r²SCAN, from the optical spectrum predicts that Mo3Si4 (I4/mmm) has a plasma energy of the free electrons of 2.43 eV.

HSE06 gives GaAl(BO3)2 (R-3) a calculated least direct gap of 7.06 eV.

r²SCAN+rVV10 predicts that a (101) slab of chalcopyrite GaAlAs$_2$ has a surface energy of 1.17 J/m².

HSE06 gives K$_2$Cd$_3$Te$_4$ (Pnma, orthorhombic) a calculated band gap of 2.36 eV. When K2Cd3Te4 (phase not stated) is measured, the band gap is 2.26 eV.

r2SCAN predicts that orthorhombic-I titanium dioxide has a formation energy of -3.24 eV per atom. Experimentally, it has a formation enthalpy of -941.8 kJ/mol (brookite, 298 K).

r²SCAN+DMFT at 600 K with no U on the anions and a fixed double counting, paramagnetic, from the conductivity under 0.5 eV predicts that Mn$_3$Fe$_3$Ge$_2$Te$_2$ (C2/m, monoclinic) (double counting: fixed, bands: r2scan, kelvin: 600, wavelength: 5000) has a plasma energy of the conductivity under 0.5 eV by DMFT of 3.01 eV.

r2SCAN predicts that a (11-1) slab of Ni$_2$CrWO$_8$ (P2, monoclinic) has a surface energy of 0.75 J/m².

r2SCAN gives BiCu$_3$S$_4$ (Pmn2$_1$, orthorhombic) a volume of 20.2 Å³ per atom.

G0W0@r²SCAN gives Ta5CN4 (Amm2) (start: r²SCAN) a lifetime of electrons at 2 eV by G0W0 of 11.5 fs, an inelastic mean free path of electrons at 2 eV by G0W0 of 6.3 nm, a lifetime of holes at 2 eV by G0W0 of 3.4 fs, an inelastic mean free path of holes at 2 eV by G0W0 of 1.2 nm and an inelastic mean free path of electrons at 5 eV by G0W0 of 1.1 nm.

r2SCAN gives Pd4Au3In (I4/mmm) a phonon-limited resistivity at 300 K along the best direction in r2SCAN of 3.82 μΩ cm, a ratio of the highest to the lowest resistivity by direction in r2SCAN of 1.54, a phonon-limited resistivity at 77 K by Ziman's formula in r2SCAN of 0.98 μΩ cm, a rise of the phonon-limited resistivity with temperature at 300 K in r2SCAN of 0.348 % per K, a Drude lifetime of the electrons at 300 K of 38.3 fs and a plasma energy in r2SCAN of 5.07 eV.

r2SCAN gives a (10-11) slab of ZrNb$_3$O$_6$ (R-3, rhombohedral) an ionization potential of 4.33 eV.

r2SCAN predicts that Ba$_2$Hf$_2$Si$_3$O$_{12}$ (P2$_1$3, cubic) has a volume of 14.3 Å³ per atom.

r2SCAN predicts that a (10-12) slab of GaTi$_3$N$_2$ (P6$_3$/mmc, hexagonal) has a work function of 3.44 eV.

r2SCAN predicts that a (102) slab of CaPt$_2$Al$_2$ (I4/mmm, tetragonal) has a work function of 3.64 eV.

r²SCAN+rVV10 predicts that TlSiSe$_3$ (R-3, rhombohedral) has a density of 6.05 g/cm³, an energy above competing phases of 129 meV/atom and a cohesive energy of 3.42 eV/atom.

r2SCAN predicts that the (331) surface of W3Tc (Fm-3m) has a work function of 4.55 eV.

r²SCAN, at 300 K with vibrations gives thorium nitride fluoride (R-3m, rhombohedral) a volume at 300 K with vibrations by r2SCAN of 15.89 Å³ per atom.

strained cells' stresses (r²SCAN+D4) gives ZrAt2 (P63/mmc) (temperature: 600, bands: hse06, carriers: electrons, doping: 19) a longitudinal modulus, as AMSET was given it of 47 GPa.

r2SCAN gives a (20-21) slab of silicon sesquioxide (P-62c, hexagonal) (remark: may be polar) a surface energy of 1.48 J/m².

PBEsol predicts that TmBiO$_3$ (R-3, rhombohedral) has an energy to lift an f electron into the empty bands, in the Hubbard-I limit of 6.1 eV.

r2SCAN predicts that BaSbO$_3$ (I4/m, tetragonal) has a formation energy of -2.20 eV per atom.

r2SCAN predicts that AuSiAs (R3m, rhombohedral) has a shear modulus of 34 GPa and a Young's modulus of 89 GPa.

HSE06 predicts that Ba$_3$RuH$_6$O (P4/mbm, tetragonal) has a calculated band gap of 3.42 eV.

r2SCAN predicts that Cs5KTi2O7 (Pc) has a formation energy of -2.40 eV per atom.

HSE06 predicts that KN$_3$H (P1, triclinic) has a calculated least direct gap of 4.48 eV.

r2SCAN gives Cu2In3Ge (P-4m2) a density of 7.63 g/cm³, an energy above competing phases of 58 meV/atom, a cohesive energy of 3.14 eV/atom and a states at Fermi level of 0.32 per eV per atom.

r²SCAN with the coupling to phonons gives LiCu2 (Fd-3m) (spin-orbit: if heavy) a Sommerfeld coefficient γ in r2SCAN, with any correction for spin-orbit coupling of 2.75 mJ/(mol K²).

Boltzmann equation in r²SCAN+rVV10 predicts that Ba$_4$SnP$_4$ (P-43n, cubic) (temperature: 300) has a mean lattice thermal conductivity at 300 K by the Boltzmann equation in r2SCAN of 1.55 W/(m K), a lattice thermal conductivity in its worst direction at 300 K by the Boltzmann equation in r2SCAN of 1.55 W/(m K), a ratio of the best direction's lattice thermal conductivity to the worst's at 300 K by the Boltzmann equation in r2SCAN of 1.00 and a mean width of the phonons, as a share of their frequency, in r2SCAN with dispersion forces at 300 K of 3.2 %.

r²SCAN+U gives SrMnO$_2$ (R-3m, rhombohedral) a density of 5.26 g/cm³.

r²SCAN, for the best-conducting or the mean polarisation predicts that ScHf$_2$Ta$_3$C$_6$ (C2/m, monoclinic) (remark: above a zero of ε1 at 1.60 eV that is too damped to count) has an energy of the lowest plasmon for the best-conducting or the mean polarisation of 22.19 eV.

r²SCAN+rVV10 predicts that the (001) surface of Bi2OSe2 (P4/nmm) has a surface energy of 0.28 J/m².

r2SCAN gives a (101) slab of BeSiS$_3$ (P4$_2$/mnm, tetragonal) a surface energy of 0.28 J/m².